Simulation summary

When the (001) facet of CoB (cobalt monoboride) (Pnma, #62) (film thickness 7.8 Å) is calculated with PBEsol, the electron work function is 5.2 eV.
When the (11-20) facet of MoP (molybdenum monophosphide) (P-6m2, #187) (film thickness 8.0 Å) is calculated with PBEsol, the mean nearest-neighbor separation is 2.398 angstrom, the vertical distance between the film's topmost and bottommost nuclei is 6.641 angstrom and the shortest interatomic distance is 2.367 angstrom.
We ran HSE06 on the (11-20) HgZnTe2 surface (R3m, #160) (film thickness 8.8 Å) and found that its calculated lowest direct band-gap energy E_dir is 1.896 eV.
We ran PBE0 on a neutral oxygen vacancy defect (Vac_O) in spinel zinc chromite (28 atoms per supercell) (remark: not the ground state) and found that its calculated max. energy gap near E_F is 3.930 eV, its calculated E_gap (HOMO-LUMO) is 3.930 eV, its total spin moment m_s of the cell is 24 μB and its maximum local spin moment is 2.950 μB.
We ran PBE on TaFe2 (Fd-3m) and found that its D(E) averaged from about 0.4 eV below to about 0.4 eV above E_F is 1.214 states/eV per atom, its near-E_F spin polarization is -11.87 % and its maximum local spin moment is 1.316 μB.
We ran PBE on the (010) facet of Ag2Se (disilver selenide) (Cmcm, #63) (film thickness 15.5 Å) and found that its EA is 4.4 eV.
When ZrTiSeS5 (Pm) is calculated with PBE+D3(BJ), the formation energy is -1.2 eV atom⁻¹.
We ran PBEsol on the (001) CdBiS2Cl surface (Pnma, #62) (film thickness 12.5 Å) and found that its ionization energy is 5.1 eV.
We ran PBEsol on a two-dimensional (2D) nanosheet of TaS2 (tantalum disulphide) (in-plane strain ε_xx = ε_yy = +4%) and found that its electron work function is 6.1 eV.
When the (001) PdNi surface (C2/m, #12) (film thickness 13.0 Å) is calculated with LDA (remark: doubtful: it includes the strain energy of another functional's geometry), the surface energy γ is 2.5 J m-2.
We ran revPBE on Rh2Sn (Pnma, #62) (remark: doubtful: it includes the strain energy of another functional's geometry) and found that its formation energy is -0.2 eV atom⁻¹.
When neutral antisite bismuth on the tellurium sublattice (Bi_Te) in NaBiSeTe (R3m, #160) (28 atoms per supercell) is calculated with PBE, the mean outward relaxation of the nearest neighbours around the defect is 0.038 angstrom and the largest displacement of a host atom is 0.151 angstrom.